* hydroxylated monoclinic HfO2(-111), with 2.3 terminal OH and 2.3 bridging OH per nm², Ru atom (bonded to 4 O, and to 2 O of the surface) of intact adsorbed RuO4, coverage 0.76 per nm²: HSE06 ΔSCF on r2SCAN+rVV10 geometries (remark: its lab check passed, but had no case like this; its calibration, in a metal, may not carry over; less sure, as electrons probably drifted into a level that the hole pulls down; functionals disagree widely; less sure for a transition metal in a compound) core-level Ru 3d5/2 binding energy (from the vacuum level of the adsorbate-free surface, calibrated to one measured line) 293.09 eV
* GaAs (F-43m) with Te on 6.25% of the As sites (1.4×10²¹ cm⁻³), periodic array of neutral dopants, at the undoped r2SCAN lattice, no spin-orbit coupling: TASK on r2SCAN geometries (remark: not checked against measurements) number of free electrons per dopant 1
* gaseous SnCl2(OEt)⁺, cation of: dichloro(ethoxo)tin: ωB97M-V//ωB97X-D3(BJ) (remark: the ion is at best metastable) ground-state spin multiplicity 1
* amorphous Ga-Zn-O with Ga:Zn = 1:2, O atom (bonded to 2 Ga and 2 Zn at 1.85 to 2.17 Å), pristine structure from quench run 2: r2SCAN (remark: such values missed their lab check; a learned potential made the glass) quadrupole coupling C_Q of ¹⁷O -2.75 MHz, field-gradient asymmetry η 0.69
* short-circuited WN(0001)/ZrO2(001)/WN(0001) capacitor with a polar Pca2_1 film and N-terminated electrodes, 8-cation-layer monodomain film, abrupt interfaces, NiAs-type WN electrodes strained to match, cubic fluorite as the polarization reference: TASK on r2SCAN+rVV10 geometries (remark: not checked against measurements; the electrode is strained by up to 6.8%; an electrode reconstructed) out-of-plane electric field in the film (negative if it opposes the polarization) 10.4 MV/cm
* elementary step WCl2* + H* → WCl* + HCl* on W(110): r2SCAN+rVV10//rev-vdW-DF2 (remark: this method puts whole depositions too far uphill) reaction energy (each species adsorbed separately) 2.59 eV
* Si2H6 adsorbed on bare MgO(100), coverage 0.71 per nm², intact: r2SCAN+rVV10 deformation energy of the surface 0.01 eV, deformation energy of the adsorbate 0.06 eV, interaction energy of the deformed adsorbate and surface -0.59 eV, nonlocal dispersion term of the adsorption energy -0.25 eV
* amorphous indium gallium zinc oxide with an atomic ratio of In:Ga:Zn = 1:3:6, O atom (bonded to 4 Zn; 3.98 Å from the defect) at interstitial H (charge -1; as a hydroxyl; nearest metals Ga at 2.4 Å, Zn at 2.5 Å, Zn at 2.6 Å, Zn at 2.7 Å and Ga at 2.9 Å): LAK on r2SCAN geometries (remark: such values missed their lab check; a learned potential made the glass; metals trap two of the electrons, and in HSE06 such forms are almost never as stable as charge +1; includes a lasting rearrangement of the glass; the sign means little, as η is near 1) quadrupole coupling C_Q of ¹⁷O 1.56 MHz
* the aqueous cleavage of the Ge-Ge bond of Ge(GeH3)(OH)2-GeH3 (a cluster model of germanium) by F⁻ with NH4⁺, 3 further explicit waters, etchant at 1 mol/L, its parts already together, associative path: ωB97M-V/SMD//B3LYP-D4 (remark: this method missed its lab check) Gibbs energy of the product complex relative to the separated reactants (25 °C) 31.5 kJ/mol
* the aqueous equilibrium [B(OH)4]⁻ + C6H6O2 ⇌ [B(C6H4O2)(OH)2]⁻ + 2 H2O, ligand, in any protonation state: catecholate: ωB97M-V/SMD//B3LYP-D4 with 12 explicit outer waters plus a DLPNO-CCSD(T) correction found without them (remark: not checked against measurements, and ωB97M-V/SMD's mean absolute error on binding constants is 1.8 log units) log10 of the equilibrium constant at 25 °C 5.2
* aniline adsorbed on hydroxylated wurtzite ZnO(10-10), with 3.0 terminal OH, 3.0 bridging OH and 3.0 H2O per nm², non-dissociative adsorption, θ = 0.75 nm⁻²: r2SCAN+rVV10 shortest hydrogen bond (O-H···N, from the surface's H to the acceptor) 1.71 Å, largest change in N-H bond length on adsorption 0.024 Å, largest change in C-N bond length on adsorption 0.010 Å
* (Zn, Nb)-codoped w-GaN with Zn on 8.33% and Nb on 4.17% of cation sites, fully relaxed, single Ga42Zn4Nb2N48 SQS: PBEsol (remark: not checked against measurements) lattice constant a 3.199 Å, lattice constant c 5.201 Å
* clean (110) facet of Mo, reaction Mo(NtBu)2(NMe2)2 → Mo(NtBu)2(NMe2)* + NMe2* (Mo(NtBu)2(NMe2)2 = bis(tert-butylimido)bis(dimethylamido)molybdenum), surface cell area 1.54 nm², p = 10 Pa: transition-state theory on optB88-vdW//r2SCAN+rVV10 (remark: r2SCAN+rVV10 missed its lab check on sticking probabilities; with estimated vibrations) log10 of the net rate per site in s⁻¹, ignoring competing reactions (150 °C) 4.1, log10 of the net rate per site in s⁻¹, ignoring competing reactions (250 °C) 4.1, log10 of the net rate per site in s⁻¹, ignoring competing reactions (350 °C) 4.0, log10 of the net rate per site in s⁻¹, ignoring competing reactions (450 °C) 3.9
* gas-phase dissociation InCl2(OEt)⁻ → InCl(OEt) + Cl⁻: ωB97M-V//ωB97X-D3(BJ) (remark: not checked against measurements) dissociation energy at 0 K 2.27 eV
* gaseous SiOClBr, name: bromochlorooxosilicon: ωB97M-V without VV10//ωB97X-D3(BJ) (remark: not checked against measurements) mean static electronic polarizability 9.05 Å³
* first transition state in the aqueous oxidation of the Ge-Si bond of GeH-Si at a corner of a ten-atom cage cut from silicon and capped with H, as on a (111) face, with Si elsewhere (a cluster model of SiGe) by peracetic acid, 3 further explicit waters, etchant at 1 mol/L, multistep oxidation; at this point: Si-O forms and 2 H transfers: B3LYP-D4/C-PCM Ge-Si distance (bond to the leaving group) 2.402 Å, magnitude of the imaginary frequency 110 cm-1
* gas-phase dissociative ionization e⁻ + 2-C4F8 → CF3CFCCF3 + F⁺ + 2 e⁻, parent molecule: (E)-octafluoro-2-butene: r2SCAN-D4//ωB97X-D3(BJ) thermochemical threshold energy at 0 K 22.45 eV
* amorphous In-Ga-O with In:Ga = 1:2, O atom (neighbours Ga at 1.90 Å (which has 4 O), Ga at 2.06 Å (5 O), Ga at 2.09 Å (5 O), In at 2.32 Å (6 O); 2.08 Å from the defect) at an O vacancy holding one H (charge +1; as H on metal; the missing O was bonded to 1 In and 3 Ga; nearest metals Ga at 2.1 Å, Ga at 2.1 Å, In at 2.2 Å, Ga at 2.4 Å and Ga at 3.2 Å): LAK on r2SCAN geometries (remark: such values missed their lab check; a learned potential made the glass) quadrupole coupling C_Q of ¹⁷O 3.17 MHz, field-gradient asymmetry η 0.29
* amorphous indium gallium zinc oxide with an atomic ratio of In:Ga:Zn = 1:3:2, Ga atom (bonded to 4 O; 3.94 Å from the defect) at an O vacancy holding one H (charge -1; as H on metal; the missing O was bonded to 2 In, 1 Ga and 1 Zn; nearest metals In at 2.0 Å, In at 2.2 Å, Ga at 2.2 Å, Zn at 2.3 Å and Ga at 3.5 Å): r2SCAN (remark: such values missed their lab check; a learned potential made the glass; metals trap two of the electrons, and in HSE06 such forms are almost never as stable as charge +1) quadrupole coupling C_Q of ⁷¹Ga 10.8 MHz, field-gradient asymmetry η 0.83
* Pt(111) with its terrace covered by 0.9 Cl per nm², etch step *PtCl2 + *Cl → PtCl3(g) (the Pt is an adatom, and takes Cl from the terrace), surface unit cell of 1.07 nm²: rev-vdW-DF2//r2SCAN+rVV10 (remark: not checked against measurements; its electronic state is in doubt; the open-shell product is less sure) reaction energy (to the separated products) 3.76 eV, desorption energy of the gaseous product 3.78 eV
* YAl3N4 in Cm, #8, copper-on-yttrium substitution (Cu_Y), atomically ordered alloy: DD-RSH-CAM distance from the Cu atom to its nearest neighbour, N (charge -1) 1.95 Å, displacement of the Cu atom from the lattice site (charge -1) 0.07 Å
* HfCl4···SiH(OSiH3)3 reactant complex leading to Hf(Si(OSiH3)3)Cl3 and HCl in the gas phase, singlet; second reactant: a molecular model of a hydride; surface modeled: silica: ωB97X-D3(BJ) Hf-Cl distance (bond that the reaction breaks) 2.40 Å, Hf-Cl Mayer bond order (bond that the reaction breaks) 1.03, H-Si distance (bond that the reaction breaks) 1.46 Å, H-Si Mayer bond order (bond that the reaction breaks) 1.01, Hf-Si distance (bond that the reaction forms) 3.06 Å, Hf-Si Mayer bond order (bond that the reaction forms) 0.04
* gaseous As(CF3)2, name: bis(trifluoromethyl)arsenic: ωB97M-V//ωB97X-D3(BJ) As 4p share of the extra electron's orbital in the relaxed anion 89 %, C 2p share of the extra electron's orbital in the relaxed anion 5 %, F 2p share of the extra electron's orbital in the relaxed anion 5 %, root-mean-square radius of the extra electron's orbital in the relaxed anion 1.7 Å
* InAs (F-43m) with Bi on 6.25% of the As sites (1.1×10²¹ cm⁻³), periodic array of neutral dopants, at the undoped r2SCAN+rVV10 lattice, no spin-orbit coupling: TASK on r2SCAN geometries (remark: not checked against measurements) shift of the valence band edge on doping (aligned at the host's cores) 0.133 eV, spectral weight kept by the valence band edge 93 %, share of the valence band edge on Bi 12 %, shift of the conduction band edge on doping (aligned at the host's cores) 0.038 eV, spectral weight kept by the conduction band edge 98 %, share of the conduction band edge on Bi 2.6 %
* gas-phase reaction MoOF4 + Si(OH)(OSiH3)3 → Mo(OSi(OSiH3)3)(OH)F4, second reactant: a molecular model of a lone silanol; surface modeled: silica: transition-state theory with Eckart tunneling on PW6B95-D3(BJ)//ωB97X-D3(BJ) (ωB97X-V for some structures) (remark: not checked against measurements) log10 of the rate constant in cm³ molecule⁻¹ s⁻¹ (100 °C, high-pressure limit) -26.9, log10 of the rate constant in cm³ molecule⁻¹ s⁻¹ (200 °C, high-pressure limit) -24.8, log10 of the rate constant in cm³ molecule⁻¹ s⁻¹ (300 °C, high-pressure limit) -23.3, log10 of the rate constant in cm³ molecule⁻¹ s⁻¹ (400 °C, high-pressure limit) -22.3
* amorphous Ga-Zn-O with Ga:Zn = 1:5, Zn atom (bonded to 4 O; 3.36 Å from the defect) at interstitial H (charge -1; as H on metal; nearest metals Zn at 1.6 Å, Zn at 1.8 Å, Zn at 1.9 Å, Zn at 3.3 Å and Zn at 3.4 Å): r2SCAN (remark: not checked against measurements; a learned potential made the glass; usually not the lowest form at this charge; without the cell's charged background, about 0.2 eV higher per unit of positive charge; with the core hole its sign may differ) initial-state Zn 1s binding-energy shift (relative to its element's mean in the defect-free film) -0.72 eV, initial-state Zn 1s binding-energy shift (relative to the same atom without the defect) -0.38 eV
* gaseous SeOF⁻, singlet, anion of: fluorooxoselenium: ωB97X-D3(BJ) Hirshfeld charge on the Se atom -0.12 e, Hirshfeld charge on the O atom -0.54 e, Hirshfeld charge on the F atom -0.34 e
* one adsorbed Rh atom on the bare (110) surface of GaAs: transition-state theory on r2SCAN+rVV10 (remark: this method missed its lab check on barriers; it lies within the top layers, so is no ordinary adatom) rate per path of hopping in the second easiest direction (25 °C) 3.4e-19 s⁻¹, rate per path of hopping in the second easiest direction (100 °C) 5.1e-13 s⁻¹, rate per path of hopping in the second easiest direction (250 °C) 5.6e-06 s⁻¹, rate per path of hopping in the second easiest direction (400 °C) 0.045 s⁻¹
* the reaction Ta(N(CH3)2)5* → Ta(CH3NCH2)(N(CH3)2)4* + H* on Si-terminated TaSi2(10-12): r2SCAN+rVV10//rev-vdW-DF2 (remark: this method puts whole depositions too far uphill) reaction energy (each species adsorbed separately) -0.76 eV
* bare hexagonal La2O3(0001), reaction HfCl4 → HfCl3* + Cl* (dissociative adsorption), surface cell area 1.20 nm²: HSE06-D3(BJ)//r2SCAN+rVV10 (remark: not checked against measurements) adsorption energy before reaction (negative if bound) -3.34 eV, reaction energy (from the separated reactants to the product) -2.69 eV, reaction energy (from the separated reactants to the product, at the best site found) -3.61 eV
* the reaction Al(iPr-amd)* → Al* + iPr-amd* on Al-terminated θ-CuAl2(001), iPr-amd: N,N'-diisopropylacetamidinate: RPBE//rev-vdW-DF2 (remark: this method puts whole depositions too far uphill) reaction energy (each species adsorbed separately) -0.84 eV
* the gas-phase dissociation AcOEt → CH3C(O)OCH2 + CH3, parent molecule: ethyl acetate: B2GP-PLYP-D3(BJ)//ωB97X-D3(BJ) (remark: not checked against measurements; a structure keeps a stray imaginary mode) bond dissociation energy at 0 K 3.69 eV